First-principles data

Within r²SCAN, SrNiRhGe2 in P4/nmm, no. 129 is found to have a Ge 4p orbital occupancy per atom of 3.1 and a centroid of the occupied Ge 4p PDOS (EF = 0) of -3.16 eV.
Zr2CoSi in Pmc21 was studied in r²SCAN, where its Zr 4d orbital occupancy per atom equals 3.1, its centroid of the occupied Zr 4d PDOS (EF = 0) equals -2.10 eV, its Co 3d orbital occupancy per atom equals 7.8, its centroid of the occupied Co 3d PDOS (EF = 0) equals -2.32 eV, its Si 3p orbital occupancy per atom equals 3.2 and its centroid of the occupied Si 3p PDOS (EF = 0) equals -3.02 eV.
C20H10Cl2N2O2 in P-1, no. 2 was studied in r2SCAN+rVV10, where its C 2p orbital occupancy per atom equals 2.6, its DOS-weighted average of E − E_VBM over occupied C 2p states equals -5.54 eV, its H 1s orbital occupancy per atom equals 0.6, its DOS-weighted average of E − E_VBM over occupied H 1s states equals -6.79 eV, its O 2p orbital occupancy per atom equals 4.7 and its DOS-weighted average of E − E_VBM over occupied O 2p states equals -3.71 eV.
Within r2SCAN+rVV10, Cs5BiH2 in Cmcm, no. 63 is found to have a H 1s orbital occupancy per atom of 1.6 and a DOS-weighted average of E − E_VBM over occupied H 1s states of -2.27 eV.
Within r²SCAN, Sc7Ir2Se2 in Imm2 (remark: metallic, and in good metals electrons carry most of the heat) is found to have a Pugh's ratio B/G of 2.28, a speed of longitudinal sound waves of 4.81 km/s, a shear-wave speed cs of 2.53 km/s, an average speed of sound of 2.83 km/s, a ΘD of 309 K and a lower limit of lattice thermal conductivity of 0.74 W/mK.
Pd2CrSe6 in C2/m, no. 12 was studied in r2SCAN+rVV10, where its Pd 4d orbital occupancy per atom equals 8.7, its centroid of the occupied Pd 4d PDOS (EF = 0) equals -3.88 eV, its Cr 3d orbital occupancy per atom equals 4.8, its centroid of the occupied Cr 3d PDOS (EF = 0) equals -1.99 eV, its Se 4p orbital occupancy per atom equals 4.3 and its centroid of the occupied Se 4p PDOS (EF = 0) equals -2.96 eV.
Y2ScIn in Imm2, no. 44 was studied in r²SCAN, where its wavelength of the reflectance dip equals 440 nm and its dip reflectivity R_dip equals 46 %.
SrCa5Mg2 in Immm, no. 71 was studied in r²SCAN, where its modulus of rigidity (G) equals 9.1 GPa, its tensile modulus equals 23.5 GPa, its Poisson's ratio equals 0.29, its ρ equals 1.75 g/cc, its B equals 18.3 GPa and its elastic anisotropy index Aᵁ equals 0.32.
Within r2SCAN+U, Sr2FeSbO6 in Fm-3m is found to have a DOS effective mass md* of the conduction band of 6.9 m0, an effective DOS Nc (T = 300 K) of 4.6e+20 cm⁻³, an energy of the next same-spin conduction band above the lowest conduction band of 0.02 eV, a hole mass of 0.84 m0, a m*_DOS,h of 2.1 m0 and an effective density of states for holes at T = 300 K of 7.4e+19 cm⁻³.
Within r2SCAN+U shifted to the HSE06 gap, SmCo(SeO3)2Cl in P-1 (remark: 4f levels left out) is found to have a direct absorption onset at α = 1 μm⁻¹ of 4.85 eV, a calculated E_onset − Eg of 0.30 eV, a direct absorption onset at α = 10 μm⁻¹ of 5.88 eV, an optical absorption coefficient for vertical transitions at a wavelength of 589 nm of 0.00 per μm and an ideal solar cell efficiency for a 0.5 μm thick absorber with direct absorption only of 0.0 %.
HgIn8 in I4/mmm, no. 139 was studied in r²SCAN, where its total DOS at the Fermi energy calculated with SOC equals 0.42 per eV per atom.
Hf2Ni2Rh4B in I4/mmm was studied in r²SCAN, where its B 2p orbital occupancy per atom equals 2.5 and its centroid of the occupied B 2p PDOS (EF = 0) equals -4.95 eV.
Ca2UPuN4 in P2/m was studied in r²SCAN, where its U 6d orbital occupancy per atom equals 1.9, its centroid of the occupied U 6d PDOS (EF = 0) equals -3.87 eV, its U 5f orbital occupancy per atom equals 2.6, its centroid of the occupied U 5f PDOS (EF = 0) equals -1.92 eV, its Pu 6d orbital occupancy per atom equals 1.6 and its centroid of the occupied Pu 6d PDOS (EF = 0) equals -3.55 eV.
Within r²SCAN, Mn4Pd5Au in C2/m is found to have a max. atomic-sphere spin moment ms of 4.18 μB.
RhPt3Bi4 in P2/m, no. 10 was studied in r²SCAN, where its Pt–Pt nearest-neighbor distance equals 2.79 Å, its minimum Rh–Pt interatomic distance equals 2.79 Å and its minimum Rh–Bi interatomic distance equals 2.82 Å.
Within r²SCAN, RbLiMoO4 in Cc, no. 9 is found to have a K0 of 24 GPa.
Within r²SCAN, Rb4NaPu3O12 in Im-3m, no. 229 is found to have a formation energy relative to the convex hull of 0.0 meV atom⁻¹, an E_coh of 4.88 eV per atom, a ρ of 6.65 g/cc and a formation energy with SOC of -2.562 eV per atom.
SnP4O12 in C2/c was studied in r²SCAN, where its O 2p orbital occupancy per atom equals 5.0 and its DOS-weighted average of E − E_VBM over occupied O 2p states equals -3.57 eV.
Rb3Li2GaMo4O16 in I-42d, no. 122 was studied in r²SCAN, where its ab-plane hole mass equals 35 m0.
SrAu2Zn3 in P6/mmm, no. 191 was studied in r²SCAN, where its abs(CQ) for Zn equals 17.7 MHz and its highest NQR transition frequency for Zn equals 4.99 MHz.
Ca2RuSnN in P4/mmm was studied in r²SCAN, where its heat of formation equals -0.60 eV per atom.
Eu2Au2Sn5 in P2_1/m, no. 11 was studied in r²SCAN, where its N_5d(EF) of Eu in states/(eV·Eu atom) equals 0.34, its N_4f(EF) of Eu in states/(eV·Eu atom) equals 0.53, its N_5d(EF) of Au in states/(eV·Au atom) equals 0.078, its N_5s(EF) of Sn in states/(eV·Sn atom) equals 0.061 and its N_5p(EF) of Sn in states/(eV·Sn atom) equals 0.32.
Within r2SCAN+U, Ca2MnAsO6 in P2_1/m, no. 11 is found to have a hole eff. mass (8° from [10−1]) of 3.6 m0, a hole eff. mass (8° from [101]) of 8.7 m0 and a b-axis hole effective mass of 13 m0.
Within r²SCAN, Ca2Zn5Si in Cmcm, no. 63 is found to have an interband ε2 at 0.5 eV of 83, an interband ε2 at 0.75 eV of 58, an interband ε2 at 1 eV of 44, an interband ε2 at 1.25 eV of 27, an interband ε2 at 1.5 eV of 18 and an interband ε2 at 2 eV of 16.
CaGdCuSe2S in Cmcm was studied in r²SCAN, where its max. atomic-sphere spin moment ms equals 6.97 μB, its average spin splitting within 1 eV below the valence band maximum equals 0.011 eV, its average spin splitting within 1 eV above the conduction band minimum equals 0.004 eV and its energy change from the most favourable altermagnetic order to the most favourable competing order equals 0.0 meV per magnetic atom.
Within r²SCAN, Y4Mg3Ir in P4/mmm, no. 123 is found to have a width of the energy range where the principal components of Re ε differ in sign of 0.00 eV and a mean ε2 over 800–2500 nm (interband only, no Drude term) of 28.
Within r²SCAN, KMg(SO4)2 in P-1 is found to have a calculated Eg^dir of 0.38 eV.
Within r²SCAN, Ba6Mg5Ag in Cmmm, no. 65 is found to have a ρλ product along the least favorable axis of 24.1 ×10⁻¹⁶ Ω m².
BaSrGa2Ge2 in P6_3/mmc, no. 194 was studied in r²SCAN, where its average volume of barium atoms by Bader partitioning equals 28.8 Å³, its average volume of strontium atoms by Bader partitioning equals 20.4 Å³, its average volume of gallium atoms by Bader partitioning equals 23.8 Å³ and its average volume of germanium atoms by Bader partitioning equals 30.7 Å³.
SrCa2Ni2 in C2/c, no. 15 was studied in r²SCAN, where its N_4d(EF) of Sr in states/(eV·Sr atom) equals 0.47, its N_3d(EF) of Ca in states/(eV·Ca atom) equals 0.39 and its N_3d(EF) of Ni in states/(eV·Ni atom) equals 0.72.
LaYO2Te in I4mm, no. 107 was studied in r2SCAN shifted to the HSE06 gap, where its calculated E_onset − Eg equals 0.78 eV, its direct absorption onset at α = 10 μm⁻¹ equals 3.11 eV, its optical absorption coefficient for vertical transitions at a wavelength of 589 nm equals 0.00 per μm and its ideal solar cell efficiency for a 0.5 μm thick absorber with direct absorption only equals 2.9 %.
HfVIrAl in F-43m, no. 216 was studied in r²SCAN, where its mean V spin magnetic moment including the spin polarization it induces equals 3 μB.